Calculated properties

Task: estimate the HSE06 + one-dimensional multiphonon theory result for a Te substitutional on O in monoclinic O2Zr (space group P21/c) (on O bonded to 3 Zr at 2.09 Å on average, magnetization 1 μB per cell at charge +1 and 0 μB per cell at charge 0) (remark: it has rearranged away from the named sites; one charge is never the lowest (negative U); other routes probably dominate; such values missed their lab check badly, and real capture can be far faster).
Answer: electron-capture cross section of the +1 charge state at 300 K, direct multiphonon process 1.4e-19 cm², electron-capture cross section of the +1 charge state at 150 K, direct multiphonon process 1.4e-20 cm², electron-capture cross section of the +1 charge state at 450 K, direct multiphonon process 1.1e-18 cm², electron capture coefficient C_n at 300 K by direct multiphonon capture, initial charge state +1 9.2e-13 cm³/s and E_σ for electron capture near 300 K, initial charge state q = +1 0.12 eV

Task: estimate the HISS + one-dimensional multiphonon theory with HSE06 coupling result for an Ir substitutional on Si in quartz (O2Si) (space group P3221) (overall spin moment 2 μB when the defect charge is -1, 1 μB when it is -2) (remark: from an extrapolated curve; the repulsion is overstated; such values missed their lab check badly, and real capture can be far faster).
Answer: electron-capture cross section of the -1 charge state at 300 K, direct multiphonon process 3.8e-21 cm²

Task: estimate the HSE06 + one-dimensional multiphonon theory result for a substitutional Zn atom in diamond cubic Si (overall spin moment 1 μB when the defect charge is -1, 0 μB when it is -2) (remark: the carrier changes its orbital on the way; this level is far from its measurements; from an extrapolated curve; other routes probably dominate; such values missed their lab check badly, and real capture can be far faster).
Answer: direct multiphonon hole capture cross-section at 300 K, charge state -2 2.2e-18 cm², direct multiphonon hole capture cross-section at 150 K, charge state -2 1.7e-19 cm², direct multiphonon hole capture cross-section at 450 K, charge state -2 1.7e-17 cm², C_p (300 K, direct multiphonon capture, defect charge q = -2 before capture) 3.5e-11 cm³/s and E_a of the hole-capture cross-section σ_p(T) around 300 K (initial charge state q = -2) 0.12 eV

Q: What does HSE06 + one-dimensional multiphonon theory give for a Pd substitutional on Al in α-Al2O3 (space group R-3c) (overall spin moment 1 μB when the defect charge is -2, 0 μB when it is -3) (remark: the carrier changes its orbital on the way; other routes probably dominate; such values missed their lab check badly, and real capture can be far faster)?
A: The electron-capture cross section of the -2 charge state at 300 K, direct multiphonon process is 2.3e-21 cm², the electron-capture cross section of the -2 charge state at 150 K, direct multiphonon process is 1.9e-22 cm², the electron-capture cross section of the -2 charge state at 450 K, direct multiphonon process is 6.9e-21 cm², the electron capture coefficient C_n at 300 K by direct multiphonon capture, initial charge state -2 is 4.4e-14 cm³/s and the E_σ for electron capture near 300 K, initial charge state q = -2 is 0.08 eV.

Q: What does r2SCAN + one-dimensional multiphonon theory with HSE06 coupling give for Re on Ga's site in InGaZnO4 (space group P2/m) (with its cations ordered, net spin 2 μB at charge +2 and 3 μB at charge +1) (remark: one charge would lose its carrier to a band; from an extrapolated curve; other routes probably dominate; such values missed their lab check badly, and real capture can be far faster)?
A: The electron-capture cross section of the +2 charge state at 300 K, direct multiphonon process is 1.7e-19 cm².

Q: What does HISS + one-dimensional multiphonon theory with HSE06 coupling give for a Cu substitutional on In in bixbyite In2O3 (on In bonded to 6 O at 2.18 Å on average, magnetization 3 μB per cell at charge +1 and 2 μB per cell at charge 0) (remark: the spin is unsure; the carrier changes its orbital on the way; from an extrapolated curve; other routes probably dominate; such values missed their lab check badly, and real capture can be far faster)?
A: The electron-capture cross section of the +1 charge state at 300 K, direct multiphonon process is 2.3e-22 cm².

Task: estimate the DD-r2SCAN + one-dimensional multiphonon theory with HSE06 coupling result for Ti on Hf's site in monoclinic HfO2 (space group P21/c) (net spin 1 μB at charge -1 and 2 μB at charge -2) (remark: such values missed their lab check badly, and real capture can be far faster).
Answer: electron-capture cross section of the -1 charge state at 300 K, direct multiphonon process 1.8e-16 cm²

Q: What does DD-r2SCAN + one-dimensional multiphonon theory with HSE06 coupling give for an interstitial W atom in wurtzite GaN (space group P63mc) (total spin moment of 2 μB in the +2 charge state and 1 μB in the +1 charge state, with a metastable structure in the +1 charge state) (remark: from an extrapolated curve; near or past the s-wave limit, so it only shows fast capture; such values missed their lab check badly, and real capture can be far faster)?
A: The electron-capture cross section of the +2 charge state at 300 K, direct multiphonon process is 1.2e-12 cm².

Q: What does r2SCAN + one-dimensional multiphonon theory with HSE06 coupling give for a N substitutional on O in monoclinic Ga2O3 (on O bonded to 3 Ga at 1.91 Å on average, magnetization 1 μB per cell at charge +4 and 0 μB per cell at charge +3) (remark: it has rearranged away from the named sites; the same atoms are lower as another defect; one charge is never the lowest (negative U); the spin is unsure; from an extrapolated curve; other routes probably dominate; depends on where the coupling is taken; such values missed their lab check badly, and real capture can be far faster)?
A: The electron-capture cross section of the +4 charge state at 300 K, direct multiphonon process is 1.5e-19 cm².

Q: What does HSE06 + one-dimensional multiphonon theory give for a Ga substitutional on Hf in ordered Hf0.5Zr0.5O2 (space group Pc) (overall spin moment 0 μB when the defect charge is -1, 1 μB when it is -2) (remark: one charge is never the lowest (negative U); from an extrapolated curve; such values missed their lab check badly, and real capture can be far faster)?
A: The electron-capture cross section of the -1 charge state at 300 K, direct multiphonon process is 1.2e-20 cm², the electron-capture cross section of the -1 charge state at 150 K, direct multiphonon process is 9e-24 cm², the electron-capture cross section of the -1 charge state at 450 K, direct multiphonon process is 2.5e-19 cm², the electron capture coefficient C_n at 300 K by direct multiphonon capture, initial charge state -1 is 1e-13 cm³/s and the E_σ for electron capture near 300 K, initial charge state q = -1 is 0.22 eV.

Task: estimate the r2SCAN + one-dimensional multiphonon theory with HSE06 coupling result for an O-site vacancy in B4 OZn (overall spin moment 1 μB when the defect charge is +1, 0 μB when it is 0) (remark: one charge is never the lowest (negative U); near or past the s-wave limit, so it only shows fast capture; such values missed their lab check badly, and real capture can be far faster).
Answer: electron-capture cross section of the +1 charge state at 300 K, direct multiphonon process 2.6e-12 cm²

Task: estimate the r2SCAN + one-dimensional multiphonon theory with HSE06 coupling result for the C self-interstitial in 4H-CSi (space group P63mc) (total spin moment of 2 μB in the 0 charge state and 1 μB in the -1 charge state, with a metastable structure in the 0 charge state) (remark: other routes probably dominate; such values missed their lab check badly, and real capture can be far faster).
Answer: direct multiphonon hole capture cross-section at 300 K, charge state -1 4.7e-19 cm²

Task: estimate the DD-r2SCAN + one-dimensional multiphonon theory with HSE06 coupling result for an Ir substitutional on In in zinc-blende InP (space group F-43m) (overall spin moment 0 μB when the defect charge is +2, 1 μB when it is +1) (remark: such values missed their lab check badly, and real capture can be far faster).
Answer: direct multiphonon hole capture cross-section at 300 K, charge state +1 5e-16 cm²

Q: What does DD-r2SCAN + one-dimensional multiphonon theory with HSE06 coupling give for an Ag substitutional on Si in beta-N4Si3 (overall spin moment 4 μB when the defect charge is +1, 3 μB when it is 0) (remark: the spin is unsure; from an extrapolated curve; such values missed their lab check badly, and real capture can be far faster)?
A: The direct multiphonon hole capture cross-section at 300 K, charge state 0 is 1.9e-15 cm².

Task: estimate the DD-r2SCAN + one-dimensional multiphonon theory with HSE06 coupling result for a defect pair of a Be substitutional on Al and an Al-site vacancy in wurtzite AlN (overall spin moment 0 μB when the defect charge is 0, 1 μB when it is -1) (remark: the spin is unsure; may be a broken-symmetry spin state; from an extrapolated curve; other routes probably dominate; such values missed their lab check badly, and real capture can be far faster).
Answer: direct multiphonon hole capture cross-section at 300 K, charge state -1 1.1e-17 cm²

Task: estimate the DD-r2SCAN + one-dimensional multiphonon theory with HSE06 coupling result for Re on Ge's site in diamond-cubic Ge (space group Fd-3m) (net spin 1 μB at charge 0 and 0 μB at charge -1) (remark: from an extrapolated curve; other routes probably dominate; such values missed their lab check badly, and real capture can be far faster).
Answer: direct multiphonon hole capture cross-section at 300 K, charge state -1 4.2e-19 cm²